First-principles data

tetragonal BOF (space group I4_1) was studied in r²SCAN0, where its volume equals 14.6 Å³/atom.